Calculated properties

| formula | case | theory | remark | result |
|---|---|---|---|---|
| isolated Ni atom dissolved in borosilicate glass (B/Si = 4/15) | q = 0, ensemble mean over amorphous models, lowest-energy site in each | DD-PBE0 on r2SCAN geometries | not checked against measurements; the glass is a bond-switching model; an electronic state is unsure | solution energy referenced to the isolated Ni atom 0.54 eV |
| hydroxylated (111) surface of bixbyite-type Y<sub>2</sub>O<sub>3</sub> with a bridging OH coverage of 3.1 nm⁻² | Si atom (in C3H9Si; bonded to 3 C, and to O of the surface) of reacted SiMe3Cl (split into C3H9Si (on O) and Cl (on Y)), surface coverage 0.52 nm⁻² | PBEsol ΔSCF on r2SCAN+rVV10 geometries | not checked against measurements; other products may be lower | Si 2p3/2 binding energy shift relative to Si bonded to 3 C and one Cl in gas-phase SiMe3Cl -2.29 eV |
| non-crystalline In–Ga–Zn oxide with [In]:[Ga]:[Zn] = 3:1:1 | O atom (bonded to 4 In at 2.11 to 2.61 Å), defect-free, melt-quenched sample 7 | r2SCAN with semicore states | such values missed their lab check; a learned potential made the glass | ¹⁷O C_Q 3.96 MHz |
| one F atom replacing one O atom in amorphous In-Zn oxide (In:Zn atomic ratio 1:3) | site: O, original first shell: 3 Zn at 1.97/1.99/2.06 Å + 1 In at 2.22 Å | HISS | a learned potential made the glass; not checked against measurements; one site in one model | Fermi level, counted upwards from the conduction band minimum, at which the ion takes two electrons and parts into a neutral O vacancy and a distant ion (charge +1) 0.76 eV |
| the reaction Si2H6* → SiH3SiH2* + H* on Ni/Si-terminated NiSi(111) precovered with 8.6 CO per nm² | 1.16 nm² cell | optB88-vdW//rev-vdW-DF2 | the same calculation in rev-vdW-DF2 missed its lab check on clean surfaces' barriers; the surface itself rearranges; the layer rearranges into a higher form than its reference, and a lower one may exist | activation energy from the adsorbed reactant 1.31 eV; activation barrier for the back reaction starting from separately adsorbed products 1.18 eV; apparent activation energy relative to the gas-phase reactant 0.83 eV |
| a Si vacancy near the interface of HfO2/SiO2 on Si0.5Ge0.5(001) strained to Si | 7.4 Å into the Si0.5Ge0.5 from interface 1, the upper (001) face of Si0.5Ge0.5 against SiO2, at a site bonded to 4 Si, Fermi level at the VBM of Si0.5Ge0.5, against Si | HISS | one site in one model; a nearby site is lower; a lower state of another sort isn't counted; not converged with the cell's size; not checked against measurements | E<sub>f</sub> (q = -1) 4.78 eV |
| RuAl(110) with 6.0 Cl per nm² on its terrace | etch step *RuCl + *Cl → RuCl2(g) (the Ru is an adatom, and takes Cl from the terrace), 1.00 nm² cell | rev-vdW-DF2//r2SCAN+rVV10 | not checked against measurements; its electronic state is in doubt; r2SCAN+rVV10's magnetism here may be an artefact; the open-shell product is less sure | reaction energy including product desorption 4.51 eV; E<sub>des</sub> of the gaseous product 4.39 eV; desorption energy of the gaseous product relative to its most stable adsorbed state found 4.40 eV |
| tetragonal P4mm PbTiO<sub>3</sub> (001) grown on a SrO-terminated SrRuO<sub>3</sub>(001) bottom electrode and capped with an Al(001) top electrode, in short circuit | 17 cation planes thick, ending in TiO2, cubic perovskite SrRuO3 and fcc Al strained to fit the film, abrupt single-domain model, polarized away from the top interface, at the interface that the polarization points away from | r2SCAN+rVV10 | not checked against measurements; an electrode reconstructed | areal density of O(film)–Al(electrode) contacts 13.3 per nm²; shortest contact distance between film O and electrode Al atoms 1.84 angstrom; average contact length d<sub>avg</sub> from oxygen in the film to aluminum in the electrode 1.84 angstrom; areal density of Ti(film)–Al(electrode) contacts 26.6 per nm²; shortest contact distance between film Ti and electrode Al atoms 3.00 angstrom; average contact length d<sub>avg</sub> from titanium in the film to aluminum in the electrode 3.00 angstrom |